Simulation summary

CaMgZn2Ga in I-4m2, #119; PBEsol; energy of formation -0.26 eV/atom
BaAuAs in P-6m2, #187; HSE06; energy of formation -1.03 eV/atom